Calculated properties

rhombohedral AlRh<sub>3</sub>Y<sub>2</sub> in R-3m by r²SCAN, intrinsic part, bands filled at 300 K → unconventional spin Hall conductivity (r²SCAN, spin polarisation along the spin flow) 4 ħ/e S/cm, σ<sub>SH</sub> (r2SCAN) 115 ħ/e S/cm
Cs3(O2)2 in Fdd2 by r²SCAN+rVV10 → atomic volume 23.5 A^3/atom
Y2MgSe4 in Fd-3m by HSE06 → computed minimum vertical gap between the valence and conduction bands 2.18 eV
enargite-type copper thiophosphate by Boltzmann equation in r²SCAN → off-diagonal share of the lattice thermal conductivity at 300 K from r2SCAN Boltzmann transport 3.37 %, max/min LTC anisotropy at 300 K (DFT-r2SCAN + BTE) 1.42, 300 K lattice thermal conductivity (LTC) in the lowest-κ direction from r2SCAN Boltzmann transport calculations 4.22 W/mK, average phonon linewidth-to-frequency ratio at 300 K from the Boltzmann transport equation with r2SCAN 3.08 %, r2SCAN direction-averaged lattice thermal conductivity κ<sub>L</sub> at 300 K 4.86 W/mK